First-principles data

crystal; symmetry; functional; Debye temperature derived from elastic moduli [K]; experimental value
GaInPSb; Pmm2; MACE-MPA-0 (machine-learned potential); 239.0; -
InGaAlSb₃; Cm; MACE-MPA-0 (machine-learned potential); 220.8; -
Al4P2AsSb; Pmm2; GFN1-xTB (tight binding); 340.5; -
Ba₂TiPbO₆; P4/mmm; PBEsol; 471.3; -
Heusler TmAg₂In; -; PBEsol; 174.4; -
scandium orthoaluminate; R3c; PBE; 764.5; -
ruthenium metal; Fm3̄m; PET-OMAD-S (machine-learned potential); 561.8; Ru (P63/mmc): Debye temperature = 600 K (0 K)
CsSb₄F₁₃; I4̄; PBEsol; 168.9; -
manganese(II) selenide; I4̄m2; PBE; 196.6; MnSe (cubic, Fm-3m): Debye temperature = 360 K
NaLi₅Bi₂; P3m1; LDA; 249.3; -
In₃Ga₂Sb₅; Cm; PET-MAD-S 1.6+D3(BJ) (machine-learned potential); 213.8; -
YAlN2; P3m1; revPBE; 449.7; -